Calculated properties

Compound  Space group  Functional  Calculated bandgap energy [eV]
MgCN$_{2}$  R-3m, no. 166  GW (G0W0 from PBEsol)  6.23
In$_{3}$BPSb$_{3}$  R3m, no. 160  DFT-LDA  0.00